Q: What does HSE give for the C–vacancy complex (C_N–Va_B) in c-BN (charge 0, spin 1, about C3v symmetry, nucleus: B with 4 N at 1.56 Å, 2.89 Å from the atom with the most spin, mean of 3 alike) (remark: in a test radical the isotropic part was over 25% off the all-electron value)?
A: The A(¹¹B) principal value (smallest in magnitude) is -0.27 MHz, the intermediate-magnitude principal value of the ¹¹B hyperfine tensor is -1.36 MHz, the principal ¹¹B hyperfine coupling constant with the largest absolute value is -1.57 MHz and the core contribution to A_iso(¹¹B) is 0.12 MHz.

Q: What does r²SCAN ΔSCF on r²SCAN+rVV10 geometries give for a Ti atom (bonded to 4 O, and to Co of the surface) of intact adsorbed Ti(OMe)4 on adsorbate-free (111) surface of CoSi2 with Si/Co/Si as its top three atomic layers (0.91 nm⁻² coverage) (remark: its lab check passed, but had no case like this; its calibration, in a metal, may not carry over; less sure for a transition metal in a compound)?
A: The E_B(Ti 2p3/2) (E_F = 0, calibrated to one experimental line) is 455.87 eV.

Q: What does r²SCAN ΔSCF give for the S–N complex (S_C–N_i) in 4H-SiC (4H polytype, charge +1, on the C site with 4 Si at 1.88 to 1.90 Å, atom: N with 1 C at 1.43 Å and 2 Si at 1.64 to 1.90 Å, part of the defect) (remark: such values missed their lab check)?
A: The N 1s BE shift referenced to the nitrogen-on-carbon defect with charge +1 is -2.19 eV, the initial-state component of the N 1s XPS chemical shift, referenced to nitrogen substituting for carbon in the +1 charge state is -2.29 eV and the final-state relaxation contribution to the N 1s BE shift (reference: N on the C sublattice at charge +1) is 0.10 eV.

Q: What does r²SCAN+rVV10 give for a freestanding (001)-oriented ZrO2 thin film 6 cation layers thick, cut from the ferroelectric orthorhombic Pca2_1 phase (polar axis c, 1×2 cell, with 2 × (OH⁻ added on the positive face and H⁺ added on the negative face), doped with 1 N for O and 1 F for O per 53 Å² cell, dopants in the outermost cation layer at the polarization's negative face) (remark: not checked against measurements)?
A: The mean number of cations bound to NH2 is 2, the mean bond length of NH2 is 2.31 Å, the mean Bader charge of NH2 is -0.60 e, the ⟨N_cat⟩ of F is 1, the average nearest-neighbor bond length of F is 2.060 Å and the average q_Bader(F) is -0.80 e.

Q: What does HSE give for the Al–Be complex (Al_Ga–Be_Ga) in wurtzite GaN in P63mc, No. 186 (charge 0, spin 1/2, about Cs symmetry, nucleus: Ga with 4 N at 1.94 to 1.95 Å, 4.39 Å from the atom with the most spin, mean of 2 alike) (remark: the isotropic part lacks core polarization)?
A: The gallium-69 contact hyperfine constant is -6.63 MHz and the ⁶⁹Ga anisotropic hyperfine parameter b (A∥ = a + 2b) is 0.74 MHz.

Q: What does RPBE give for the B–Sb complex (B_Ge–Sb_Ge) in alpha-Ge (at the measured lattice, charge 0, C3v symmetry, local vibrational mode: the highest of 2, 2-fold degenerate)?
A: The harmonic mode frequency ω (64-site supercell, Brillouin zone sampled at one point) is 572 cm^-1.

Task: estimate the HISS result for H_i close to the Ge(001)–SiO2 boundary (5.6 Å into the amorphous SiO2 from interface 2, bonded to 1 O at charge +1, bonded to 1 Si at charge -1, Fermi level at the VBM of Ge, against H2 molecules) (remark: one site in one model; its depth differs with its charge; not checked against measurements).
Answer: E_form(q = +1) 0.30 eV

Q: What does HSE06 ΔSCF on r²SCAN+rVV10 geometries give for a surface Hf atom (bonded to 6 O, and to N of the adsorbate; 1.0 Å below the adsorbate-free surface's top heavy atom; one of 2 alike) beside intact adsorbed Hf(NMe2)4 on hydroxylated monoclinic HfO2(001), with 7.6 bridging OH per nm² (coverage 0.95 per nm²) (remark: its lab check passed, but had no case like this; its calibration, in a metal, may not carry over; at best metastable, as a reacted form is lower; less sure for a transition metal in a compound)?
A: The Hf 4f7/2 BE (vs. E_vac of the adsorbate-free surface, one-point calibration to experiment) is 21.26 eV.

Q: What does harmonic transition-state theory on RPBE//rev-vdW-DF2 give for the surface reaction of adsorbed SiH4 with adsorbed Br, giving adsorbed SiH3 and HBr, on Si-terminated tetragonal MoSi2(112) carrying 6.5 pre-adsorbed Br per nm² (surface cell area 1.24 nm²) (remark: the surface itself rearranges; the layer rearranges into a higher form than its reference, and a lower one may exist; the layer has a lower arrangement that the search missed)?
A: The log10 of the reverse rate constant in s⁻¹ at 300 °C, per site at unit coverages is -2.5.

Q: What does harmonic transition-state theory on optB88-vdW//rev-vdW-DF2 give for AlH* → Al* + H* on Pt(111) (remark: the same calculation in rev-vdW-DF2 missed its lab check on barriers; no saddle, as the path falls straight to the products)?
A: The log10 of the forward rate constant in s⁻¹ at 200 °C is 10.3, the log10 of the forward rate constant in s⁻¹ at 300 °C is 10.8, the log10 of the forward rate constant in s⁻¹ at 400 °C is 11.2 and the log10 of the reverse rate constant in s⁻¹ at 300 °C, per site at unit coverages is 11.5.

Task: estimate the r²SCAN result for GeTe in R3m, No. 160 (polar rhombohedral structure, in biaxial tension in (0001), equal strains in the plane, free along its normal) (remark: not checked against measurements; in r2SCAN an instability sets in before the peak).
Answer: ideal biaxial strength (first maximum of the true stress) 8.21 GPa, biaxial engineering strain at peak stress 14 % and ideal strength normalized by the biaxial modulus 0.090

Task: estimate the r²SCAN on r²SCAN+rVV10 geometries result for an O atom (bonded to C, and to Al of the surface) of intact adsorbed W(CO)6 on amorphous Al2O3 with 7.2 F atoms/nm² (0.90 nm⁻² coverage) (remark: one small patch, and a learned potential made the glass; the surface is metastable, as it has a lower form).
Answer: ground-state QTAIM charge of O -1.26 e, Bader charge on O in the core-hole state, including the charge of the hole -0.77 e and number of electrons gained by the adsorbate on core-hole formation from Bader analysis, which overestimates the charge transfer 0.06

Task: estimate the r²SCAN+rVV10 result for P_W point defect in suspended monolayer 2H-WSe2 (remark: such values missed their lab check).
Answer: (+1/0) charge transition level above the VBM 0.01 eV, (+1/0) charge transition level below the CBM 1.69 eV, absolute (+1/0) transition level (vacuum level = 0) -5.34 eV, (0/-1) charge transition level above the VBM 0.89 eV, (0/-1) charge transition level below the CBM 0.81 eV and absolute (0/-1) transition level (vacuum level = 0) -4.45 eV

Q: What does harmonic transition-state theory on optB88-vdW//rev-vdW-DF2 give for the reaction SiH3CH3* → SiH2CH3* + H* on Ni/Si-terminated NiSi(111) precovered with 8.6 CO per nm² (1.16 nm² cell) (remark: the same calculation in rev-vdW-DF2 missed its lab check on clean surfaces' barriers; the surface itself rearranges)?
A: The log10 of the forward rate constant in s⁻¹ at 200 °C is 0.2, the log10 of the forward rate constant in s⁻¹ at 300 °C is 2.1, the log10 of the forward rate constant in s⁻¹ at 400 °C is 3.4 and the log10 of the reactive uptake coefficient at 300 °C, excluding site blocking by the layer is -9.4.

Q: What does harmonic transition-state theory on RPBE//rev-vdW-DF2 give for the SiI3N(CH3)2* → SiI2N(CH3)2* + I* elementary reaction on Si-terminated ZrSi2 ((021) facet, axes c < a < b)?
A: The log10 of the reverse rate constant in s⁻¹ at 300 °C, per site at unit coverages is 1.5 and the log10 of the reaction probability per gas-surface collision at 300 °C is -11.2.

Q: What does LC-ωPBE-D3(BJ)/SMD//B3LYP-D4 with no outer waters give for the aqueous conversion of [Ce(C6H5O7)(H2O)5]⁺ (dodecahedral, singlet, ligand bound by 1 alcohol O and 2 carboxyl O, protonated at carboxyl O) to [Ce(C6H6O7)(OH)(H2O)3]⁺ (pentagonal bipyramidal, singlet, ligand bound by 1 alcohol O and 2 carboxyl O, protonated at carboxyl O ×2) (balanced by liquid water; ligand, in any protonation state: citrate) (remark: not checked against measurements)?
A: The standard Gibbs energy difference (products − reactants) at 25 °C is 2.2 kJ/mol.

Q: What does r²SCAN give for an In atom (neighbours O at 2.12, 2.12, 2.31 and 2.32 Å; nearest metal Zn at 3.01 Å; 1.96 Å from the defect) with the most spin in its sphere at an O vacancy holding one H (charge 0; as H on metal; the missing O was bonded to 2 In and 2 Zn; nearest metals In at 2.0 Å, Zn at 2.1 Å, In at 2.2 Å, Zn at 2.2 Å and Zn at 3.5 Å) in a-In–Ga–Zn–O with cation ratio In:Ga:Zn = 1:1:2 (remark: not checked against measurements; a learned potential made the glass; this method's Ga and In couplings were 30 to 70% too small in two measured radicals; the isotropic part lacks core polarization; this form is never the stable one in HSE06)?
A: The isotropic ¹¹⁵In HFCC is 5795 MHz, the ¹¹⁵In hyperfine interaction along the principal axis of weakest coupling is 5700 MHz, the A_mid(¹¹⁵In) (hyperfine principal value of intermediate magnitude) is 5702 MHz and the ¹¹⁵In hyperfine coupling tensor principal component (largest in magnitude) is 5982 MHz.

Task: estimate the r²SCAN + Landauer transport result for W substituting for Cu at the (112)[1-10] symmetric tilt grain boundary in θ-CuAl2 (1.21 solute atoms per nm²) (remark: this method missed its lab check on pure metals' clean boundaries; may include another fault beside the boundary; a lower structure may exist; may not be converged).
Answer: increase in resistance-area product over the clean boundary 0.325 fΩ m², RA product 0.913 fΩ m², 1 − T̄ (T̄ = mean electron transmission probability) 47.6 % and specific Landauer conductance (per unit area) 0.5212 ×10¹⁵ S/m²

Q: What does r²SCAN give for a Ga atom (bonded to 4 O; 3.05 Å from the defect) at interstitial H (charge +1; as a hydroxyl; nearest metals Ga at 2.3 Å, Zn at 2.6 Å, Zn at 2.6 Å, Ga at 3.1 Å and Zn at 3.1 Å) in non-crystalline Ga-Zn oxide of metal composition Ga:Zn = 2:1 (remark: not checked against measurements; a learned potential made the glass; without the cell's charged background, about 0.2 eV higher per unit of positive charge; with the core hole its sign may differ)?
A: The initial-state Ga 1s binding energy relative to the average for gallium in the defect-free film is -0.27 eV and the ΔE_B(Ga 1s, initial state) with respect to the same site in the defect-free cell is -0.03 eV.

Q: What does HISS give for an N dangling bond (backed by two Si and one Ga) with added F near the interface of Si3N4 on the polar faces of GaN (1.1 Å into the amorphous Si3N4 from interface 1, the Ga face, (0001), of GaN against Si3N4) (remark: one site in one model; the site was built around H, so may be tight; a lower structure may be missing; the passivant doesn't stay bonded at the defect; the defect moves or rebonds away from this site; not checked against measurements)?
A: The reaction energy ΔE of passivation by atom exchange with F2 molecules, for a Fermi level in the middle of the GaN band gap (ΔE < 0 if exothermic) is -1.49 eV and the passivation ΔE (exothermic negative) for reaction with HF giving off 1/2 H2, Fermi level at gap center of GaN is 1.55 eV.

Q: What does r²SCAN-D4//ωB97X-D3(BJ) give for the gas-phase ion-pair formation e⁻ + Ni(NMe2)2 → Ni(NMe2)⁻ + NMe2⁺ (rearranged) + e⁻ (remark: not checked against measurements; a ground state's spin is unsure)?
A: The thermochemical reaction threshold ΔE(0 K) is 8.07 eV.

Q: What does r²SCAN+rVV10 give for polar orthorhombic ZrO2 (space group 29) with a cation-site Ce fraction of 6.25% ((001) film, +2% biaxial strain, Zr30Ce2O64 SQS cell, homogeneous polarization switching via the tetragonal phase) (remark: the tetragonal structure is no minimum here, so the path may pass by others)?
A: The mean anion displacement between the two polarization states, relative to the cations is 0.507 Å and the effective charge of an anion over its travel is -1.87 e.

Task: estimate the HSE06//r²SCAN+rVV10 result for the reaction S(g) → S(surface) on initially bare Si(100), with buckled dimers (p(2×2)), after adsorbing 13.5 S per nm² (1.18 nm² cell) (remark: r2SCAN+rVV10 missed its lab check on metals; a rebuilt layer, which a real surface needn't reach).
Answer: mean ΔE_rxn from zero up to this coverage -4.41 eV

Task: estimate the r²SCAN+rVV10 result for the reaction AsH3(g) → AsH2* + H* (dissociative adsorption; AsH2 goes to the Ga atom and H to the As atom) at two bonded surface atoms (bare Ga and bare As) on clean GaAs(110) under +3.0% biaxial strain (1.44 nm² surface cell).
Answer: net charge of the reacting Ga atom from Bader analysis of the transition state 0.71 e and net charge of the reacting H atom from Bader analysis of the transition state 0.01 e